ScAlSi in Cmcm was studied in anisotropic Eliashberg theory in PBEsol, where its T_c (aniso. Eliashberg) equals 0.0 K.
ThAuGe in P3m1 was studied in anisotropic Eliashberg theory in PBEsol, where its T_c (aniso. Eliashberg) equals 3.3 K.
InSn3Te4 in Pm-3m was studied in anisotropic Eliashberg theory in PBEsol, where its T_c (aniso. Eliashberg) equals 0.8 K.
Within anisotropic Eliashberg theory in PBEsol, SrPt3As in P4mm is found to have a T_c (aniso. Eliashberg) of 6.3 K.